DFT results

With SCAN, we obtain for NbW2CN2 in P-6m2 ((0001) in-plane biaxial strain of -0.8%) a calculated band gap of 0.00 eV.

Calculations on VMoN2 in P-6m2 (+1.5% [11-20] uniaxial strain) with r2SCAN yield a calculated band gap of 0.00 eV.

Calculations on Zn3S2Se in P3m1 with r2SCAN yield a calculated band gap of 2.03 eV.

With PBEsol, we obtain for HgZn4S3Se2 in R3m a calculated band gap of 0.19 eV.